Simulation summary

r2SCAN meta-GGA predicts that Ca-substituted wurtzite GaN, 18.8% on cation sites, with 6.25% of N sites vacant to compensate (unstressed single-domain crystal, disorder represented by a single Ga39Ca9N45 quasirandom cell) (remark: the same calculation in r2SCAN+rVV10 missed its lab check) has a piezoelectric coefficient d33 of 6.4 pm/V, a piezoelectric coefficient d31 of -2.9 pm/V, a piezoelectric coefficient d15 of -5.0 pm/V and an effective thin-film piezoelectric constant d33,f, clamped in plane, along c of 4.45 pm/V.
r²SCAN+rVV10 predicts that a surface Al atom (bonded to 4 O, and to O of the adsorbate; 1.7 Å below the adsorbate-free surface's top heavy atom) beside intact adsorbed Hf(OtBu)4 on non-crystalline Al2O3 carrying 7.2 OH per nm² of surface (coverage = 0.45/nm2) (remark: one small patch, and a learned potential made the glass; the surface is metastable, as it has a lower form; partly dissociated, with a bond stretched by over 18%; a bond of the surface opens) has a minimum Al–O bond length of 1.82 Å, a largest bond length d(Al–O) of 1.95 Å and an Al(surface)-O(adsorbate) bond distance of 1.83 Å.
RPBE//rev-vdW-DF2 gives the dissociation step *HfH(NH2)F → *HfHF + *NH2 on the (100) facet of HfN terminated by both Hf and N (remark: this method puts whole depositions too far uphill) a ΔE_rxn (species adsorbed separately) of 0.78 eV.
r2SCAN meta-GGA predicts that an ordered alloy with Bi on 1 of 16 Cu sites in Cu (space group Fm-3m) (neutral Cu15Bi cell of symmetry Im-3m, in tension along [110], other stresses relaxed) has a strain perpendicular to both the pulling direction and [001] at 8.1% axial extension of 1.7 %, a strain perpendicular to both the pulling direction and [001] at 8.8% axial extension of 2.0 % and a strain perpendicular to both the pulling direction and [001] at 10% axial extension of 3.0 %.
r²SCAN+rVV10 predicts that the band of the Ge-H stretch of GeH bonded to B and two Ge (one mode per cell) at the reacting site after the step BH3(g) → BH2* + H* (at the two atoms of one dimer (bare Ge and bare Ge)) on clean Ge(001)-(2×1) surface (2.6 nm² supercell) (remark: not checked against measurements; other bonds also changed, which the equation doesn't show; the product may have lower forms) has an out-of-plane IR intensity per cell of 14 km/mol.
r2SCAN meta-GGA gives an H atom (of a hydroxyl; nearest O at 0.967 and 2.41 Å; its O has In at 2.27 Å (which has 5 O), In at 2.28 Å (5 O), In at 2.29 Å (6 O)) at interstitial H (charge +1; as a hydroxyl; nearest metals In at 2.5 Å, Ga at 2.6 Å, In at 2.7 Å, In at 2.7 Å and In at 2.7 Å) in amorphous indium gallium zinc oxide with an atomic ratio of In:Ga:Zn = 3:1:1 (remark: such values missed their lab check, which had only other elements; a learned potential made the glass) a quadrupolar coupling C_Q(²H) of 0.302 MHz and an asymmetry parameter η of the electric field gradient tensor of 0.04.
LAK on r²SCAN geometries predicts that an H atom (neighbours In at 1.82 Å (which has 4 O), In at 2.13 Å (5 O), In at 2.44 Å (4 O); nearest O at 2.79 and 2.81 Å) at an O vacancy holding two H (charge +2; as one H on metal and a hydroxyl; the missing O was bonded to 4 In; nearest metals In at 2.0 Å, In at 2.3 Å, In at 2.4 Å, In at 2.9 Å and In at 4.0 Å) in a-In2O3 (remark: such values missed their lab check, which had only other elements; a learned potential made the glass) has a quadrupolar coupling C_Q(²H) of 0.043 MHz and an asymmetry parameter η of the electric field gradient tensor of 0.48.
r2SCAN meta-GGA gives C on P's site at the P core of the 30° Shockley partial in GaP (gallium(III) phosphide) (space group F-43m, #216) (Burgers vector 1/6⟨112⟩, line along ⟨110⟩, glide plane (111), core structure: glide set, with its core atoms paired along the line, one defect per 15.4 Å of line) (remark: this method missed its lab check in Si; includes the potential of a charged line, which depends on the cell) a defect–dislocation interaction energy, attraction counted as positive, Fermi energy 0.29 eV above the valence band edge of 0.50 eV and a defect–dislocation interaction energy, attraction counted as positive, Fermi energy 1 eV above the valence band edge of 0.51 eV.
r2SCAN meta-GGA predicts that an In atom (bonded to 5 O; to 6 O without the defect; 2.34 Å from the defect) at an O vacancy (charge +2; the missing O was bonded to 2 In and 2 Zn; nearest metals Zn at 2.3 Å, In at 2.3 Å, In at 2.3 Å, Zn at 2.8 Å and Zn at 3.2 Å) in amorphous indium gallium zinc oxide with an atomic ratio of In:Ga:Zn = 1:1:2 (remark: not checked against measurements; a learned potential made the glass; without the cell's charged background, about 0.2 eV higher per unit of positive charge; with the core hole its sign may differ) has an In 1s BE shift (initial state only) vs. mean In BE of the defect-free film of 0.44 eV and an initial-state ΔBE(In 1s) vs. the same atom without the defect of 0.75 eV.
ωB97M-V/SMD//B3LYP-D4 with 12 explicit outer waters and a learned potential's vibrations predicts that the aqueous conversion of [Hf(HPO4)(H2PO4)(OH)3(H2O)]²⁻ (octahedral, singlet, ligand bound by 2 phosphoryl O, protonated at phosphoryl O ×3) to [Hf(HPO4)(H2PO4)(OH)3(H2O)2]²⁻ (pentagonal bipyramidal, singlet, ligand bound by 2 phosphoryl O, protonated at phosphoryl O ×3) (balanced by liquid water; ligand, in any protonation state: phosphate) (remark: not checked against measurements; unsure by about 10 kJ/mol) has a ΔG°(25 °C) of 14.0 kJ/mol.
r²SCAN ΔSCF on r²SCAN+rVV10 geometries gives a surface Co atom (bonded to 9 Co, and to O of the adsorbate; 0.2 Å above the adsorbate-free surface's top heavy atom; one of 2 alike) beside intact adsorbed O3 on adsorbate-free Co(0001) (coverage = 1.19/nm2) (remark: its calibration, in a metal, may not carry over; at best metastable, as a reacted form is lower; about the mean of a spin-split line) a binding energy of the Co 2p3/2 photoemission line (zero at the Fermi level, calibrated using one measured line) of 778.57 eV.
LAK on r²SCAN geometries predicts that Si-doped InAlP2 (P-4m2, 3.12% of In sites substituted, 3.4×10²⁰ cm⁻³) (ordered alloy, periodic dopants in charge state q = 0, undoped lattice parameters from r2SCAN, w/o SOC) (remark: the same calculation in HSE06 missed its lab check) has an optical effective mass of the undoped host in the rigid-band approximation at the same electron concentration of 0.452 mₑ and a bare plasma energy for the same number of electrons in the rigid bands of the undoped host of 1.02 eV.
HSE06 on r²SCAN geometries predicts that an O atom (bonded to 2 In and 1 Zn; 3.12 Å from the defect) at an O vacancy with one H 2.2 Å away (charge -1; as H on metal; the missing O was bonded to 1 In and 3 Zn; the metals nearest to the vacant site are Zn at 1.5 Å, In at 1.9 Å, Zn at 2.4 Å, Zn at 2.5 Å and Zn at 3.7 Å) in amorphous indium gallium zinc oxide with an atomic ratio of In:Ga:Zn = 2:1:2 (remark: such values missed their lab check; a learned potential made the glass; metals trap two of the electrons, and in HSE06 such forms are almost never as stable as charge +1) has an electric quadrupole coupling constant C_Q of the O-17 nucleus of 4.50 MHz.
DFT (PBEsol) gives the band of the Hf-Cl stretch of Cl bonded to Hf (one mode per cell) at the reacting site after the step HfCl4 → HfCl3* + Cl* on bare rutile-type SnO2(110) (1.3 nm² supercell) (remark: such values missed their lab check in r2SCAN+rVV10; the product may have lower forms) a band position (harmonic approximation) of 397 cm⁻¹.
rev-vdW-DF2 predicts that the band of the O-H stretch of weakly hydrogen-bonded OH bonded to three La (the lower in wavenumber of 2 such; one mode per cell) at the reacting site before the step O-H* + O-HfCl3* → (O)2HfCl2* + HCl (earlier: HfCl4 binds at O-H and loses Cl as HCl) on hydroxyl-covered (0001) facet of hexagonal-phase La2O3 (10.0 OH/nm²) (1.2 nm² supercell) (remark: such values missed their lab check in r2SCAN+rVV10; one of several forms of this termination) has a band position (harmonic approximation) of 3537 cm⁻¹.
RPBE//rev-vdW-DF2 predicts that the reaction SiH2I2* → SiHI2* + H* on Ni-terminated δ-Ni2Si(100) (b < a < c) with 22.9 Ni per nm² preadsorbed (1.05 nm² surface supercell) (remark: not checked against measurements; it may split as it lands; an adsorbed state may be short-lived) has a ΔE_rxn (species adsorbed separately) of -1.81 eV.
r²SCAN ΔSCF gives a Zn atom (neighbours O at 1.89, 1.97, 2.01 and 2.02 Å; nearest metal Zn at 2.80 Å; 3.1 Å from the defect) at interstitial H (charge +1; as a hydroxyl; nearest metals Ga at 2.4 Å, Zn at 2.4 Å, Zn at 2.5 Å, Zn at 2.9 Å and Zn at 3.0 Å) in amorphous Ga-Zn-O with Ga:Zn = 1:2 (remark: not checked against measurements; a learned potential made the glass; includes a lasting rearrangement of the glass; without the cell's charged background, about 0.2 eV higher per unit of positive charge) a core-electron binding energy shift ΔCEBE of Zn 2p from the Zn mean in the defect-free film of 0.01 eV.
rev-vdW-DF2 gives solid C12H27S3Sb (SMILES CC(C)(C)[S][Sb]([S]C(C)(C)C)[S]C(C)(C)C) (molecular crystal, space group P63, 2 formula units per primitive cell, an ordered model of a disordered crystal) a lowest zone-center optical phonon frequency of 38 cm⁻¹.
transition-state theory with Eckart tunneling on PBE0-D3(BJ)//ωB97X-D3(BJ) gives the homogeneous gas-phase protolytic reaction between SiCl(CH3)(OH)2 and H2O producing SiCl(OH)3 and CH4 (remark: the same calculation in ωB97M-V missed its lab check on rates; a lower saddle may exist) a log10 of the bimolecular rate constant in cm³/(molecule·s) at 100 °C (high-pressure limit) of -35.6, a log10 of the bimolecular rate constant in cm³/(molecule·s) at 200 °C (high-pressure limit) of -31.3, a log10 of the bimolecular rate constant in cm³/(molecule·s) at 300 °C (high-pressure limit) of -28.5 and a log10 of the bimolecular rate constant in cm³/(molecule·s) at 400 °C (high-pressure limit) of -26.4.
r2SCAN meta-GGA predicts that substitutional Ag on the Ti site (Ag_Ti) in RuTi intermetallic (space group Pm-3m, #221) has a Bader charge on Ag of -0.37 e, an atomic magnetic moment of silver of 0 Bohr magnetons, a relaxation volume of 1.9 Å^3, a minimum Ag-Ru distance of 2.75 Å and a minimum Ag-Ti distance of 2.99 Å.
HISS predicts that substitutional Cd on the Ga site (Cd_Ga) in beta-gallium(III) oxide (Ga sublattice position coordinated by 6 O atoms, mean separation 2.00 Å, total spin magnetization 1 μB (charge state 0), 0 μB (charge state -1)) (remark: the host also self-traps holes; such barriers missed their lab check, and real ones can be far lower) has a Marcus barrier for hole capture in charge state -1 of 0.01 eV.
DD-PBE0 on HSE06 geometries predicts that the Zr–Zr complex (Zr_Y–Zr_Y) in cubic yttria (charge -1, spin 1/2, on the Y site with 6 O at a mean 2.28 Å and the Y site with 6 O at a mean 2.28 Å, about C1 symmetry, nucleus: Zr with 6 O at 2.16 to 2.26 Å, part of the defect and with the most spin) (remark: hardly checked against measurements for such a metal; much of the isotropic part may be the PAW potential's error; the isotropic part is numerically unsure by about 3 MHz; the orbital term is left out, and may be large; the isotropic part lacks core polarization) has a ⁹¹Zr isotropic hyperfine coupling constant of -60.8 MHz.
DD-r²SCAN predicts that the N–Li complex (N_O–Li_i) in ZnO (zinc(II) oxide) (lowest-energy configuration for each charge state) (remark: not checked against measurements) has a defect relaxation volume for q = 0 of 5.5 Å^3, a dE_f/dε for biaxial strain in the (001) plane, tension positive, q = 0 of -49 meV/%, a lowest slope of formation energy vs. tensile strain among defect orientations, uniaxial stress along [100], charge 0 of -16 meV/% and a strain sensitivity of the defect formation energy under [100] uniaxial tensile stress, signed maximum over orientations (q = 0) of -10 meV/%.
PBEsol on HSE06 geometries predicts that B on C's site next to N on C's site in C (space group Fd-3m) (charge -1, spin 1/2, about Cs symmetry, nucleus: C with 4 C at 1.53 to 1.54 Å, 3.74 Å from the atom with the most spin, mean of 2 alike) has a carbon-13 contact hyperfine coupling of 15.2 MHz, a dipolar part of the ¹³C hyperfine interaction, (A∥ − A_iso)/2 of 0.99 MHz and an atomic spin population (Voronoi partitioning) of 0.010 electrons.